- RuSbAs (No. 31): r2SCAN ρ 8.61 g cm⁻³, ΔE vs. competing phases 23 meV per atom, cohesive energy 4.25 eV/atom [lab value: RuSbAs (loellingite, Pnnm): density = 8.45 g/cm³ (298 K)]